First-principles data

Calculations on the AbA BcB CbC AcA polytype of 4-layer WSe2 (sites lettered from the bottom, anions in capitals) with rev-vdW-DF2 (remark: not checked against measurements; sensitive to the choice of valence shells) yield an interlayer binding energy (per interface) of 22.66 meV/Å².
Calculations on a 3-monolayer-thick WS2 film stacked AbA/BcB/CbC from bottom to top (sites lettered from the bottom, anions in capitals) with rev-vdW-DF2 (remark: not checked against measurements; this method probably binds layers somewhat too strongly) yield an interlayer binding energy (per interface) of 22.61 meV/Å².